Computed values

At the optB88-vdW//r2SCAN+rVV10 level, the reaction Mo(PhEt)2 → C16H19Mo* + H* (by C-H scission; Mo(PhEt)2 = bis(ethylbenzene)molybdenum) on OH-terminated a-MoO3 (4.1 OH/nm²) as a model for molybdenum native oxide (surface cell area 1.46 nm²) (remark: r2SCAN+rVV10 missed its lab check on barriers; a higher saddle may lie on the way; a lower path may exist; one patch of a glass that a learned potential made) shows an energy barrier with respect to the adsorbed state of 2.39 eV and a transition-state energy relative to the separated reactants of -0.42 eV. According to optB88-vdW//r2SCAN+rVV10, the reaction [C4H9S]* + Mo(C6H6)2 → [C4H9S]Mo(C6H6)* + C6H6 at a full inhibitor layer of butanethiol (bound by BuSH → C4H9S* + ½ H2; 6.1 per nm²) on bare W(110) (1.48 nm² cell) (remark: not checked against measurements; from a constrained structure, not a true saddle) has an energy barrier with respect to the adsorbed state of 9.50 eV. At the optB88-vdW//r2SCAN+rVV10 level, the reaction Ru(dmbd)(CO)3 → C9H9O3Ru* + H* (by C-H scission, with the H going to the surface's N; Ru(dmbd)(CO)3 = tricarbonyl(2,3-dimethylbutadiene)ruthenium) on distorted cubic TaN(100), bare (surface cell area 1.54 nm²) (remark: r2SCAN+rVV10 missed its lab check on barriers; a structure isn't fully relaxed; includes a rearrangement of the surface; its electronic state is in doubt; the adsorbed molecule has a nearly broken bond; the ideal slab's distortion is peculiar to this cell) shows an energy barrier with respect to the adsorbed state of 1.88 eV. At the optB88-vdW//r2SCAN+rVV10 level, the reaction [C8H17S]* + Ru(EtCp)2 → EtCp* + [C8H17S]Ru(EtCp) (Ru(EtCp)2 = bis(ethylcyclopentadienyl)ruthenium) at a full inhibitor layer of 1-octanethiol (bound by OctSH → C8H17S* + ½ H2; 5.6 per nm²) on bare TiN(100) (1.78 nm² cell) (remark: not checked against measurements; from a constrained structure, not a true saddle; its electronic state is in doubt) shows an energy barrier with respect to the adsorbed state of 13.44 eV. According to optB88-vdW//r2SCAN+rVV10, the reaction O-H* + MoCp2H2 → O-MoH2(C5H5)* + CpH (MoCp2H2 = bis(cyclopentadienyl)dihydridomolybdenum) on a-HfO2 (6.7 OH/nm²) (surface cell area 1.19 nm²) (remark: r2SCAN+rVV10 missed its lab check on barriers; one patch of a glass that a learned potential made) has an energy barrier with respect to the adsorbed state of 1.90 eV and a transition-state energy relative to the separated reactants of 0.48 eV. At the rev-vdW-DF2//r2SCAN+rVV10 level, the reaction C5H14NSi* → CH2* + C4H12NSi* at a full inhibitor layer of (dimethylamino)trimethylsilane (bound by SiMe3(NMe2) → SiC5H14N* + ½ H2; 2.0 per nm²) on bare Cu(100) (1.01 nm² cell) (remark: r2SCAN+rVV10 missed its lab check on layers' densities and losses; an unconfirmed saddle) shows an Ea of 0.99 eV. At the optB88-vdW//r2SCAN+rVV10 level, the reaction N-H* + Ru(EtCp)2 → N-Ru(EtCp)* + EtCpH (Ru(EtCp)2 = bis(ethylcyclopentadienyl)ruthenium) on amorphous Si3N4 with 4.3 F and 4.3 NH per nm² (1.16 nm² cell) (remark: r2SCAN+rVV10 missed its lab check on barriers; crowded by its periodic images; its edge-sharing tetrahedra may be unusually reactive; one patch of a glass that a learned potential made; the slab has a lower form) shows an energy barrier with respect to the adsorbed state of 2.45 eV. According to r2SCAN+rVV10, the reaction O-H* + Hf(MeCp)2Me(OMe) → O-Hf(MeCp)2(OMe)* + CH4 (Hf(MeCp)2Me(OMe) = methoxo(methyl)bis(methylcyclopentadienyl)hafnium) on a-InGaZnO4 (6.9 OH/nm²) (surface cell area 1.16 nm²) (remark: this method missed its lab check on barriers; one patch of a glass that a learned potential made; the slab has a lower form) has an energy barrier with respect to the adsorbed state of 0.61 eV and a transition-state energy relative to the separated reactants of -1.04 eV. At the ωB97M-V//r2SCAN+rVV10 level, the reaction N-H* + Hf(MeCp)2Me(OMe) → N-Hf(MeCp)2Me* + MeOH (Hf(MeCp)2Me(OMe) = methoxo(methyl)bis(methylcyclopentadienyl)hafnium) on silicon (100)-(2×1) surface in which every dimer carries one NH2 group and one hydrogen atom (NH2 always on the same side of the row) (surface cell area 1.18 nm²) (remark: r2SCAN+rVV10 missed its lab check on barriers; a lower path may exist; crowded by its periodic images) shows an energy barrier with respect to the adsorbed state of 1.14 eV. At the r2SCAN+rVV10 level, the reaction Si-H* + MoO2Cl2 → Si-(MoO2Cl2·H)* on H/Si0.5Ge0.5(100)-(2×1) (two H per dimer, one on each atom) (surface cell area 1.22 nm²) (remark: this method missed its lab check on barriers; one random arrangement of the alloy) shows an energy barrier with respect to the adsorbed state of 0.65 eV and a transition-state energy relative to the separated reactants of 0.18 eV. According to r2SCAN+rVV10, the reaction Ta(NtBu)(NMe2)3 → Ta(NtBu)(NMe2)2* + NMe2* (Ta(NtBu)(NMe2)3 = (tert-butylimido)tris(dimethylamido)tantalum) at a full inhibitor layer of butanethiol (bound by BuSH → C4H9S* + ½ H2; 5.9 per nm²), less one molecule per cell, on clean Mo(110) (surface cell area 1.54 nm²) (remark: not checked against measurements; from a constrained structure, not a true saddle; its electronic state is in doubt; the inhibitors move aside, over an unknown barrier) has an energy barrier with respect to the adsorbed state of 6.13 eV. According to HSE06-D3(BJ)//r2SCAN+rVV10, the reaction C7H5O2* + H* → PhCOOH at a full inhibitor layer of benzoic acid (bound by PhCOOH + OH* → C7H5O2* + H2O; 3.4 per nm²) on a-SiO2 (4.1 OH/nm²) (surface cell area 1.45 nm²) (remark: r2SCAN+rVV10 missed its lab check on layers' densities and losses; an unconfirmed saddle; one patch of a glass that a learned potential made; the slab has a lower form) has an Ea of 0.97 eV and a maximum activation energy from any minimum along the reaction path of 1.04 eV. According to optB88-vdW//r2SCAN+rVV10, the reaction Hf(OtBu)4 → C16H35HfO4* + H* (by C-H scission; Hf(OtBu)4 = tetrakis(tert-butoxo)hafnium) at a full inhibitor layer of (dimethylamino)trimethylsilane (bound by SiMe3(NMe2) → SiC5H14N* + ½ H2; 1.9 per nm²) on bare Ru(0001) (1.57 nm² cell) (remark: not checked against measurements; an unconfirmed saddle; the inhibitors move aside, over an unknown barrier) has an energy barrier with respect to the adsorbed state of 1.31 eV. At the rev-vdW-DF2//r2SCAN+rVV10 level, the reaction RuCp2 → Ru(C5H5)* + C5H5* (RuCp2 = bis(cyclopentadienyl)ruthenium) on clean Ir(111) (surface cell area 1.02 nm²) (remark: r2SCAN+rVV10 missed its lab check on barriers; crowded by its periodic images; from a constrained structure, not a true saddle; the adsorbed molecule has a nearly broken bond) shows an energy barrier with respect to the adsorbed state of 1.62 eV. At the rev-vdW-DF2//r2SCAN+rVV10 level, the reaction HfCp(NMe2)3 → C11H22HfN3* + H* (by C-H scission; HfCp(NMe2)3 = (cyclopentadienyl)tris(dimethylamido)hafnium) on pristine W-terminated WC(0001) surface (surface cell area 0.88 nm²) (remark: r2SCAN+rVV10 missed its lab check on barriers; crowded by its periodic images) shows an energy barrier with respect to the adsorbed state of 0.51 eV and a transition-state energy relative to the separated reactants of -2.65 eV. At the optB88-vdW//r2SCAN+rVV10 level, the reaction O-H* + Ru(acac)3 → O-Ru(acac)2* + Hacac (Ru(acac)3 = tris(acetylacetonato)ruthenium) on monoclinic ZrO2(-111), hydroxylated (4.5 bridging OH per nm²) (surface cell area 1.33 nm²) (remark: r2SCAN+rVV10 missed its lab check on barriers; a lower, reacted state exists; crowded by its periodic images) shows an energy barrier with respect to the adsorbed state of 0.86 eV.